{"formula": "La4ThBi5", "sg": "I4/m, tetragonal", "case": "(100) surface plane", "xc": "r2SCAN+rVV10", "surface energy [J/m2]": 0.87}
{"formula": "RaSr2O3", "sg": "P-3m1, trigonal", "xc": "DFT (r2SCAN)", "density [g/cm³]": 6.50, "energy above competing phases [meV/atom]": 43, "cohesive energy [eV/atom]": 5.05}
{"formula": "Sc2SiAs", "sg": "Cmcm", "xc": "DFT (r2SCAN)", "shear modulus [GPa]": 62, "Young's modulus [GPa]": 153}
{"formula": "CaScO(BO3)", "sg": "Pnma, orthorhombic", "xc": "G₀W₀@r2SCAN", "calculated least direct gap by G0W0 with spin-orbit coupling [eV]": 7.44, "calculated excess of the least direct gap over the band gap by G0W0 with spin-orbit coupling [eV]": 0.00}
{"formula": "wurtzite-stannite Cu2CdSiSe4", "xc": "Boltzmann equation in r2SCAN+rVV10", "share of the lattice thermal conductivity that is tunnelling between modes at 300 K by the Boltzmann equation in r2SCAN [%]": 4.30, "ratio of the lattice thermal conductivity in r2SCAN with dispersion forces at 300 K in the best direction to that in the worst": 1.47, "lattice thermal conductivity in r2SCAN with dispersion forces at 300 K in the worst direction [W/(m K)]": 2.16, "mean width of the phonons, as a share of their frequency, in r2SCAN with dispersion forces at 300 K [%]": 3.2, "mean lattice thermal conductivity at 300 K by the Boltzmann equation in r2SCAN [W/(m K)]": 2.78}
{"formula": "Hf6C5", "sg": "C2/m, monoclinic", "xc": "DFT (r2SCAN)", "plasma energy in r2SCAN [eV]": 3.83, "resistivity at 300 K of a square wire 8 nm wide in r2SCAN [μΩ cm]": 29.6, "phonon-limited resistivity at 77 K by Ziman's formula [μΩ cm]": 1.58, "Drude lifetime of the electrons at 300 K in r2SCAN [fs]": 19.4, "rise of the phonon-limited resistivity with temperature at 300 K in r2SCAN [% per K]": 0.482, "ratio of the highest to the lowest resistivity by direction in r2SCAN": 1.44}
{"formula": "TiCrIr2B2", "sg": "P-62m, hexagonal", "xc": "Meep, on r2SCAN", "contrast of the mask's dense lines [%]": 93.3, "mask's difference in best focus between two pitches [nm]": 8.5}
{"formula": "ScZrOs2", "sg": "Fm-3m, cubic", "case": "(311) surface plane", "xc": "DFT (r2SCAN)", "surface energy [J/m2]": 2.49}
{"formula": "La2RhAu", "sg": "P21/m, monoclinic", "xc": "DFT (r2SCAN)", "ratio of the second-greatest to the greatest of the three principal plasma energies": 0.97, "share of sunlight that a flat surface absorbs [%]": 45, "transmittance of daylight through a film 10 nm thick [%]": 25, "plasmonic quality −ε1/ε2 at 350 nm": 0.335, "reflectance at 350 nm [%]": 52, "contrast of the reflectance between polarisations at 350 nm [points]": 4}
{"formula": "CuNb2CS2", "sg": "P3m1, trigonal", "xc": "linear response in r2SCAN", "electron-phonon coupling λ": 0.61}
{"formula": "YGa6", "sg": "P4/nbm, tetragonal", "xc": "DFT (r2SCAN)", "density [g/cm³]": 6.38, "energy above competing phases [meV/atom]": -7, "cohesive energy [eV/atom]": 3.37, "states at Fermi level [per eV per atom]": 0.14}
{"formula": "CaCo2O4", "sg": "I41/a, tetragonal", "xc": "r2SCAN+U+rVV10", "magnetic moment [μB/atom]": 0.00}